Q: What does r²SCAN give for a neutral O vacancy in Ba4Nb14O23 (Cmmm)?
A: The vacancy formation energy of the most electronegative element is 6.07 eV and the change in total cell magnetization due to one vacancy is 0.95 Bohr magnetons.

Task: estimate the HSE06+D3 result for rhombohedral Pm2Ga2Se (R-3m).
Answer: ΔEf -1.4 eV per atom

Q: What does r²SCAN give for orthorhombic ScMg5 (001) (Cmmm)?
A: The surface energy per unit area is 0.9 J m-2.

Q: What does HSE06 give for monoclinic C4H10ONBr (P21/c)?
A: The calculated bandgap is 6.2 eV.